First-principles data

[r2SCAN+rVV10] silanol-terminated alpha-quartz SiO2 (0001) surface, 9.7 OH nm⁻², all geminal, etch step (*O)SiF3 + CF2(g) → SiF3-CF2-*O (CF2 inserting into the Si-O back bond; once the site has reacted with 1 HF), 1.44 nm² cell (remark: not checked against measurements): E_ads before reaction (negative = bound) = -0.42 eV, energy change from the separated reactants to the product = -0.72 eV
[HSE06 on r2SCAN+rVV10 geometries] Y-doped wurtzite Al0.67Sc0.33N with Y on 8.33% of cation sites, stress-free, one quasi-random Al28Sc16Y4N48 cell, uniform polarization reversal through the layered hexagonal structure: calculated Eg (at the transition state) = 2.4 eV
[B2GP-PLYP-D3(BJ)//ωB97X-D3(BJ)] the gas-phase dissociative electron attachment e⁻ + Ta(OMe) → Ta⁻ + OCH3 (remark: not checked against measurements; spin-contaminated; an atom's spin-orbit lowering may be too small): 0 K thermochemical threshold energy = 4.57 eV
[harmonic transition-state theory on r2SCAN+rVV10//rev-vdW-DF2] SiCl3F* → SiCl3* + F* on the Mo/Si-terminated (110) surface of tetragonal MoSi2 (remark: the same calculation in rev-vdW-DF2 missed its lab check on barriers; only an estimate, as no saddle converged): decadic logarithm of the forward rate coefficient in s⁻¹ at 200 °C = 1.8, decadic logarithm of the forward rate coefficient in s⁻¹ at 300 °C = 3.7, decadic logarithm of the forward rate coefficient in s⁻¹ at 400 °C = 5.1, 300 °C reverse rate constant per site at unit coverages, log10(k/s⁻¹) = 7.3, log10 of the reactive sticking coefficient at 300 °C = 0.0
[r2SCAN+rVV10] clean p(2×2) Ge(100) with tilted (buckled) surface dimers and adsorbed SiH2Cl2, coverage 0.78 per nm², intact (remark: this method missed its lab check; at best metastable, as a reacted form is lower in r2SCAN+rVV10): electronic adsorption energy ΔE_ads, exothermic negative = -0.44 eV
[harmonic transition-state theory on RPBE//rev-vdW-DF2] reaction TiF2* + H* → TiF* + HF* on Si-terminated C54-TiSi2(111) (remark: the saddle is only one stage's, and another may be higher; DFT didn't follow the whole path): log10 of the forward rate constant in s⁻¹ at 200 °C, per site at unit coverages = -0.9, log10 of the forward rate constant in s⁻¹ at 300 °C, per site at unit coverages = 1.5, log10 of the forward rate constant in s⁻¹ at 400 °C, per site at unit coverages = 3.2, 300 °C reverse rate constant per site at unit coverages, log10(k/s⁻¹) = 9.8
[r2SCAN+rVV10] bare Cu(111), reaction Hf(NMe2)4 → C8H23HfN4* + H* (by C-H scission; Hf(NMe2)4 = tetrakis(dimethylamido)hafnium) at a full inhibitor layer of iodoethane (bound by EtI → C2H5* + I*; 2.7 per nm²), less one molecule per cell,, 1.48 nm² cell (remark: not checked against measurements): energy change of reaction from isolated reactants to adsorbed products = -0.59 eV
[harmonic transition-state theory on rev-vdW-DF2] the reaction CCHC(C)CHCHCC* → CCHCCHCHCC* + C* on Ru(0001) (remark: this method missed its lab check on barriers): decadic logarithm of the forward rate coefficient in s⁻¹ at 200 °C = 1.3, decadic logarithm of the forward rate coefficient in s⁻¹ at 300 °C = 3.5, decadic logarithm of the forward rate coefficient in s⁻¹ at 400 °C = 5.0, 300 °C reverse rate constant per site at unit coverages, log10(k/s⁻¹) = 2.4
[r2SCAN+rVV10] Sr-doped polar orthorhombic Hf0.5Zr0.5O2 (Pca2₁) with Sr on 6.25% of cation sites and charge-compensating vacancies on 3.12% of O sites, (001) film at -2% biaxial strain, one quasi-random Hf15Zr15Sr2O62 cell, single domain, axis 1 the long one and 3 along the polarization as counted from fluorite (remark: not checked against measurements; functionals disagree widely): piezoelectric stress coefficient e33 = -1.06 C m⁻²
[rev-vdW-DF2] Co2Al5 (P63/mmc, no. 194): formation energy from the elements = -0.5 eV atom⁻¹; vs measured: formation enthalpy -294 kJ/mol (ε)
[LAK on r2SCAN geometries] amorphous In-Ga-Zn-O (In:Ga:Zn = 4:2:3), O atom (of those within 4 Å) whose 1s level changes most at an O vacancy holding two H (charge 0) (remark: such values missed their lab check; a learned potential made the glass): mean magnitude of the ¹⁷O quadrupolar coupling constant C_Q over 5 sites = 3.08 MHz, unsigned ¹⁷O QCC (C_Q), min. over 5 sites = 1.55 MHz, upper end of the range of ¹⁷O C_Q magnitudes across 5 sites = 5.17 MHz, 1σ dispersion in the magnitude of C_Q (e²qQ/h) for ¹⁷O over 5 sites = 1.64 MHz
[r2SCAN+rVV10//rev-vdW-DF2] Mo(321) surface reaction step Al(CH3)2(s) + MoO2Cl2(s) → Al(CH3)2Cl(s) + MoO2Cl(s), with (s) denoting an adsorbed surface species (remark: the same calculation in rev-vdW-DF2 missed its lab check; the barrier may be too low, as DFT didn't follow the whole path; a much lower path may exist): transition-state energy relative to the separately adsorbed reactants = 2.17 eV